Calculated properties

We ran DFT-PBEsol on CsNa₂SbS₄ in I4̄2m and found that its ε_s is 7.4.
We ran SOGGA on PbSe₂ in I4/mcm (at p = 0.5 GPa) and found that its cell volume per atom is 25.5 A^3/atom.
We ran MACE-MPA-0 (machine-learned potential) on TiPd₂O₆ in P3̄1m and found that its cell volume per atom is 10.8 A^3/atom.
When NiMoP2 in P63/mmc is calculated with vdW-DF2, the DOS within ~0.2 eV of E_F is 0.367 states/eV per atom.
When Rb₂MgSiS₄ in I4̄2m is calculated with DFT-r2SCAN (remark: without LO-TO splitting), the maximum zone-center phonon frequency (no LO-TO splitting) is 509 cm-1.
When CdHgZn₃Te₅ in Imm2 is calculated with DFT-PBEsol, the cell volume per atom is 30.3 A^3/atom.
We ran DFT-r2SCAN on Ta2Ru2IrCo3 in C2/m and found that its DOS within ~0.2 eV of E_F is 0.856 states/eV per atom.
When B2 TiCo ((110) in-plane biaxial strain of +3%, no out-of-plane cell relaxation) is calculated with PET-OMat-S (machine-learned potential), the E_strain is 23.86 meV atom⁻¹ and the avg. in-plane stress (+ = tension) is 9.122 GPa.
When Cs₂SnCl₅Br in I4mm is calculated with PBEsol+D3 (remark: doubtful), the harmonic mean of the directional hole effective masses is 1.240 mₑ.
We ran PET-OMat-S (machine-learned potential) on Ti₅Cu in Cmmm and found that its bulk modulus is 103 GPa.
We ran sX-LDA on BeHgMg₂S₄ in R3m and found that its calculated minimum direct band gap is 1.909 eV.
When V₂MoAu in P4/mmm is calculated with HSEsol, the θ_D from the mean sound velocity is 333.7 K.